Within PBEsol, calcium germanide (CaGe) (#63) ((001) biaxial strain, ε = -1.5%) is found to have a lowest zone-center optical phonon frequency (negative if imaginary) of 97.59 cm⁻¹.

Within DD-PBE0, GaAl2P3 (P3m1) (at 8 GPa) is found to have a calculated minimum vertical band gap of 3.217 eV.

Within mBEEF, Ni2AuSn2 intermetallic (#156) is found to have a DOS within ~0.2 eV of E_F of 0.383 states/eV per atom.

ordered Cd0.25Zn0.75Te (#115) ((001) biaxial strain, ε = -0.8%) was studied in PBEsol+U, where its mean atomic volume equals 29 Å³ per atom.

Within SCAN+rVV10, NaK3Rb2O2Te (#25) (remark: doubtful: the cell isn't fully relaxed) is found to have a mean atomic volume of 32 Å³ per atom.

Within PBEsol, potassium rhodium oxide (KRhO2) (#160) (remark: without LO-TO splitting) is found to have a highest optical phonon frequency at Γ of 514 cm⁻¹.

yttrium rhodium fluoride (YRhF6) (#148) was studied in PBEsol+DMFT, where its largest local d moment surviving at long times in the paramagnet equals 0.000 μ_B and its largest instantaneous d-shell magnetic moment equals 0.779 μ_B.

Sr3OTe2 (P-3m1) was studied in MS2, where its calculated E_gap equals 1.6 eV.